## Ru(EtCp)2 adsorbed on bare Ir(111), coverage 0.98 per nm², intact
r2SCAN+rVV10 results
remark: partly dissociated, with a bond stretched by over 18%; at best metastable, as a reacted form is lower in r2SCAN+rVV10
shortest C-Ir bond length between adsorbate and surface: 2.08 Å
largest-magnitude change in C-H bond length on adsorption (signed): 0.253 Å
largest-magnitude change in Ru-C bond length on adsorption (signed): 0.044 Å
largest C-C bond length change, adsorbed minus free molecule: 0.040 Å